| compound | space group | system | method | surface energy [J/m2] |
|---|---|---|---|---|
| (0001) LaMg3 surface | No. 194 | film thickness 7.9 Å | DFT-PBEsol | 0.8 |